Calculated properties

compound & space group & system & theory & remark & ¹¹⁵In hyperfine A-tensor eigenvalue with the smallest absolute value [MHz] & ¹¹⁵In A-tensor principal component (middle in magnitude) [MHz] & A(¹¹⁵In) principal value (largest in magnitude) [MHz] \\
\hline
bixbyite indium oxide & No. 206 & substitutional zinc impurity at the indium site next to a hydrogen interstitial (Zn(In)–H(i)), charge +1, spin 1/2, on the In site with 6 O at a mean 2.19 Å, about C1 symmetry, nucleus: In with 6 O at 2.14 to 2.21 Å, 2.16 Å from the atom with the most spin & hybrid DFT (HSE06) & the isotropic part lacks core polarization & -117 & -120 & -129 \\
IGZO (InGaZnO4) & No. 10 & antisite zinc on the gallium sublattice next to antisite zinc on the gallium sublattice (ZnGa–ZnGa), Ga and Zn ordered in rows, charge +1, spin 3/2, about Cs symmetry, nucleus: In with 6 O at 2.15 to 2.23 Å, 6.59 Å from the atom with the most spin & hybrid DFT (HSE06) & the isotropic part lacks core polarization & -15.3 & -15.8 & -16.1 \\